DFT results

compound; symmetry; method; remark; magnetic moment [μB/atom]
YInSe2; R-3m; r2SCAN+rVV10; -; 0.00
Eu3InN; Pm-3m; r²SCAN; -; 4.26
HoRh3As2; C2/m; r²SCAN; 4f moments left out; 0.00
ordered Ta₀.₂₅Nb₀.₇₅C; Pm3̄m; r2SCAN+rVV10; -; 0.00
Hf4 N2 Zn1; Cmcm; r²SCAN; -; 0.00
Ga1 La3 Mn1 S7; P6₃; r²SCAN; -; 0.00
LaIn7Ga24O48; Cm; B3LYP; -; 0.00
PaB12; Fm-3m; r2SCAN+rVV10; -; 0.00
Ba7 Mn1 O32 W8; P1; B3LYP; the magnetic order is undecided; 0.10
Ni2PdSi4; R-3m; r²SCAN; -; 0.00
Cs2 O12 Te3 Zr1; R3̄m; r2SCAN+rVV10; -; 0.00
Te5 Ti1; Cmcm; vdW-DF3-opt2; -; 0.00